DFT results

| formula | space group | method | result |
|---|---|---|---|
| C₂H₈NO₃P | P2₁2₁2₁ | r²SCAN+rVV10 | C 2p orbital occupancy per atom 3.2; band center ε_2p − E_VBM of occupied C states -3.80 eV; H 1s orbital occupancy per atom 0.6; band center ε_1s − E_VBM of occupied H states -5.09 eV; P 3p orbital occupancy per atom 1.3; band center ε_3p − E_VBM of occupied P states -4.69 eV |
| V₄C₃ (vanadium carbide) | R3̄m | DFT-r2SCAN | R(450 nm) 54 %; R(550 nm) 54 %; R(633 nm) 58 %; R(650 nm) 59 % |